{"compound": "MgZnS2", "space_group": "P-4m2, No. 115", "system": "biaxial ε_∥ = +2%, (001) plane", "method": "DFT-HSE06", "calculated band gap [eV]": 3.54}
{"compound": "TaNbCo2Si2", "space_group": "P-4m2, No. 115", "method": "M06-SX", "calculated band gap [eV]": 1.89}
{"compound": "IrIn", "space_group": "Pm-3m, No. 221", "method": "DFT-HSE06", "calculated band gap [eV]": 0.00}
{"compound": "ferroelectric lithium niobate", "space_group": "R3c, No. 161", "system": "-1.2% axial strain in the [0001] direction", "method": "DFT-HSE06", "calculated band gap [eV]": 5.05, "expt.": "unstrained LiNbO3 (R3c): band gap 4.0 eV (approximate value)"}
{"compound": "LaYMn2Os2P4", "space_group": "C222, No. 21", "method": "DFT-HSE06", "calculated band gap [eV]": 0.00}
{"compound": "RbCsAg3AuP2", "space_group": "Cm, No. 8", "method": "optB86b-vdW", "calculated band gap [eV]": 0.89}
{"compound": "Al2B5N6P", "space_group": "R3m", "method": "DFT-HSE06", "remark": "doubtful", "calculated band gap [eV]": 0.27}
{"compound": "Cd3SnS2Te2", "space_group": "P3m1, No. 156", "system": "at 6 GPa", "method": "GW (G₀W₀@HSE06)", "calculated band gap [eV]": 1.00}
{"compound": "Ca2SeTe", "space_group": "R-3m", "method": "DFT-HSE06", "calculated band gap [eV]": 2.38}
{"compound": "Nb3S5Te", "space_group": "Cm, No. 8", "method": "DFT (LDA)", "calculated band gap [eV]": 0.00}
{"compound": "strontium indate (SrIn2O4)", "space_group": "C2, No. 5", "method": "DD-RSH-CAM", "calculated band gap [eV]": 3.93, "expt.": "SrIn2O4 (tunnel structure, Pnma): band gap 3.6 eV"}
{"compound": "Hf2RhPt3", "space_group": "P4mm, No. 99", "system": "using the Hf2RhAu3 cell parameters", "method": "DFT-PBEsol", "calculated band gap [eV]": 0.00}
{"compound": "FeGa2Al6", "space_group": "P-62m, No. 189", "method": "HISS", "calculated band gap [eV]": 0.00}
{"compound": "Co4NiPtGa6", "space_group": "I4/mmm, No. 139", "method": "HISS", "calculated band gap [eV]": 0.00}
{"compound": "Cd2Sn4Se5Te", "space_group": "P3m1", "method": "DFT (LDA)", "calculated band gap [eV]": 0.00}
{"compound": "TaAgNi2", "space_group": "I4/mmm, No. 139", "method": "DFT (LDA)", "calculated band gap [eV]": 0.00}
{"compound": "YTiBr6", "space_group": "R3, No. 146", "method": "BEEF-vdW", "calculated band gap [eV]": 0.00}
{"compound": "double perovskite MgLa2GeO6", "system": "at 10 GPa", "method": "PBE0", "calculated band gap [eV]": 6.79}
{"compound": "BaCaCdP2", "space_group": "Cmc21", "method": "DFT-HSE06", "calculated band gap [eV]": 1.55}
{"compound": "NbMo2", "space_group": "Cmcm, No. 63", "system": "at 4 GPa", "method": "DFT (LDA)", "calculated band gap [eV]": 0.00}
{"compound": "Hg3ZnSTe3", "space_group": "R3m", "system": "+2.4% biaxial strain in the (11-20) plane, other dimensions held", "method": "HISS", "calculated band gap [eV]": 0.66}
{"compound": "vanadium monosulfide (VS)", "space_group": "Pnma, No. 62", "system": "[001], [100] shear strain component = +1.5%", "method": "HISS", "calculated band gap [eV]": 0.00}
{"compound": "Al2BAs3", "space_group": "P3m1, No. 156", "system": "at 3 GPa", "method": "WC", "calculated band gap [eV]": 0.46}
{"compound": "Hf4CuGa", "space_group": "I422, No. 97", "method": "MS2", "calculated band gap [eV]": 0.00}
{"compound": "LaCa4Mg", "space_group": "P4/mmm, No. 123", "method": "GAM", "calculated band gap [eV]": 0.00}
{"compound": "MoN2F4", "space_group": "P-1, No. 2", "method": "DFT-HSE06", "calculated band gap [eV]": 2.18}
{"compound": "HfZrSnS6", "space_group": "Cm, No. 8", "system": "biaxial ε_∥ = +2%, (001) plane", "method": "GW (G₀W₀@r²SCAN)", "calculated band gap [eV]": 1.53}
{"compound": "ZrTiGe2O8", "space_group": "C222, No. 21", "method": "r²SCANh", "calculated band gap [eV]": 4.12}
{"compound": "Na2CuNbS4", "space_group": "I-42m, No. 121", "method": "DFT-HSE06", "calculated band gap [eV]": 1.84}
{"compound": "PbZn3SeTe3", "space_group": "Pmm2, No. 25", "system": "using the PbCd3SeTe3 cell parameters", "method": "DD-r²SCANH", "calculated band gap [eV]": 1.70}
{"compound": "cubic manganese hexafluorozirconate", "system": "biaxial ε_∥ = +0.5%, (001) plane", "method": "PBEsol+U", "calculated band gap [eV]": 4.80}
{"compound": "zinc indium selenide (ZnIn2Se4)", "space_group": "P-42m, No. 111", "method": "DFT-HSE06", "calculated band gap [eV]": 1.85, "expt.": "ZnIn2Se4 (defect chalcopyrite, I-4): band gap 1.82 eV (298 K)"}